{"formula": "Bi3La7N2", "sg": "No. 65", "case": "(0 1 0)-oriented surface, 12.7 Å film", "xc": "r²SCAN", "WF [eV]": 2.51}
{"formula": "Al2Cu2PdFeHf2", "sg": "No. 25", "case": "Ni_Pd defect, 1 in 4", "xc": "MACE-MPA-0 (machine-learned potential)", "substitution energy E_sub [eV]": 0.43}
{"formula": "NbSe2 (niobium diselenide)", "sg": "No. 194", "xc": "r2SCAN+D3(BJ)", "cell length a [Å]": 3.470, "c-axis length [Å]": 24.97, "expt.": "a = 3.44, c = 25.24 Å (4H, phase reported at Nb excess x 0.05-0.17)"}
{"formula": "In2Sb4Te9", "sg": "Cm", "xc": "sX-LDA", "remark": "doubtful: the gap is so narrow that the bands may be inverted", "me* [m0]": 0.20}
{"formula": "InHf5", "sg": "No. 123", "case": "Sc_Hf defect (site 3 of 3), 1 in 20", "xc": "r²SCAN", "DOS within ~0.4 eV of EF [states/eV per atom]": 0.973}
{"formula": "ScTe", "sg": "P63/mmc", "case": "(11-20) surface, 4.1 Å film", "xc": "HSE06", "remark": "doubtful: it includes the strain energy of another functional's geometry", "specific surface energy [J/m2]": 0.41}
{"formula": "rock-salt magnesium selenide", "sg": "No. 225", "case": "Au_Mg defect, 1 in 16", "xc": "PBEsol", "substitution energy E_sub [eV]": 3.76}
{"formula": "SnCsFBr2", "sg": "No. 11", "xc": "PBEsol", "lowest zone-centre optic mode frequency (negative when imaginary) [cm-1]": 31.86}
{"formula": "W3HfN2", "sg": "No. 99", "case": "Vac_W^{0} defect (site 3 of 3), 24-atom cell", "xc": "HSEsol", "DOS within ~0.4 eV of EF [states/eV per atom]": 0.345}
{"formula": "Ni4Sc3P4", "sg": "No. 12", "case": "Vac_P^{0} defect (9-fold site), 33-atom cell", "xc": "HSE12s", "DOS within ~0.4 eV of EF [states/eV per atom]": 0.295}
{"formula": "ordered Sn0.6Ge0.4", "sg": "No. 5", "case": "Vac_Sn^{0} defect (site 6 of 6), 30-atom cell, Ge-rich", "xc": "PBEsol", "defect formation energy [eV]": 1.87}
{"formula": "AgCu3Sc4O8", "sg": "No. 166", "xc": "PBEsol", "volume per atom [Å3/atom]": 12.8}
{"formula": "AgCs2Cl", "sg": "No. 63", "case": "(0 0 1)-oriented surface, 19.5 Å film", "xc": "r2SCAN+D3(BJ)-ATM+SOC", "remark": "doubtful: it includes the strain energy of another functional's geometry", "specific surface energy [J/m2]": 0.24}
{"formula": "GaPtGe", "sg": "No. 216", "case": "(1 1 0)-oriented surface, 8.4 Å film", "xc": "v2-sregTM", "calculated band-gap energy [eV]": 0.00}
{"formula": "Ga2In6PNAs6", "sg": "No. 1", "xc": "PET-MAD-S 1.6 (machine-learned potential)", "heat of formation [eV atom⁻¹]": -0.29}
{"formula": "IrCoCuAl", "sg": "F-43m", "case": "(110) surface, 6.2 Å film", "xc": "HSE06", "net magnetization [μB/atom]": 0.48}
{"formula": "Bi2GaTi3Zr3", "sg": "No. 189", "xc": "TM", "R at 589 nm [%]": 45.19, "refractive index at 589 nm": 2.931, "extinction coefficient at 589 nm": 2.437, "refractive index at 193 nm": 1.471, "extinction coefficient at 193 nm": 2.868}
{"formula": "CaCu2S2", "sg": "P-3m1", "case": "(11-20) surface, 7.7 Å film", "xc": "HSE06", "calculated band-gap energy [eV]": 2.24}
{"formula": "CoNb2", "case": "film, in (101) orientation,, about 10 Å thick, with Fe for the outermost Co", "xc": "SG4", "DOS within ~0.2 eV of EF [states/eV per atom]": 1.209}
{"formula": "VNbCSn", "sg": "No. 187", "case": "(11-20)-oriented surface, 4.7 Å film", "xc": "PBEsol", "WF [eV]": 3.94}
{"formula": "SnZn4Au3Ca2", "sg": "No. 21", "case": "Pd_Au defect (8-fold site), 1 in 9", "xc": "r²SCAN", "cell length a [Å]": 5.995, "cell length b [Å]": 5.971, "c-axis length [Å]": 11.33, "average distance from the dopant site to its 8 nearest neighbors [Å]": 2.789, "change in cell volume per atom [%]": -0.938}
{"formula": "Al4Ag3CuO8", "sg": "No. 166", "xc": "r2SCAN+D4", "volume per atom [Å3/atom]": 10.6}
{"formula": "FeCo2Pt", "sg": "P4mm", "case": "(110) surface, 3.7 Å film", "xc": "HSEsol", "remark": "doubtful: it includes the strain energy of another functional's geometry", "specific surface energy [J/m2]": 2.19}
{"formula": "Al5PdRh4", "sg": "No. 123", "case": "Vac_Pd^{0} defect, 40-atom cell", "xc": "rVV10", "DOS within ~0.4 eV of EF [states/eV per atom]": 0.307}